First-principles data

With r2SCAN+rVV10, we obtain for a (221)-oriented L12 Pt3Sn surface a surface formation energy of 1.9 J/m^2.
With RPBE, we obtain for a (110)-oriented Ag2InMg surface (Fm-3m, no. 225) (remark: on (110), next to Ag, In and Mg) a RPBE activation energy for N2 dissociation from the gas phase of 4.45 eV, a RPBE dissociative adsorption energy of N2 (adjacent fragments) of 3.13 eV and a N2 dissociation TS energy (RPBE) of 4.455 eV.
Calculations on thortveitite-type Ca2As2O7 (C2/m) with HSE yield an enthalpy of formation of -2.2 eV per atom.
With r²SCAN, we obtain for La24O60ThTi11 (Pm, no. 6) a V/N of 16 Å^3/atom.